Simulation summary

C5H6O2S3Se (space group P21/c, #14) by r²SCAN+rVV10 -> calculated band gap Eg 1.88 eV
La3 Rh2 (space group R-3, #148) by DFT-r2SCAN -> ΔEf -0.68 eV/atom
In1 La3 Sb1 (space group Fmmm, #69) by r²SCAN+rVV10 -> DOS at the Fermi level 0.54 per eV per atom
Ba1 Mg1 Sb2 (space group P4/nmm, #129) by r²SCAN+rVV10 -> number of electrons in occupied 5p states per Ba atom 6.0, occupied Ba 5p band centre relative to EF -13.60 eV, number of electrons in occupied 5s states per Sb atom 1.8, occupied Sb 5s band centre relative to EF -8.93 eV, number of electrons in occupied 5p states per Sb atom 4.3, occupied Sb 5p band centre relative to EF -2.13 eV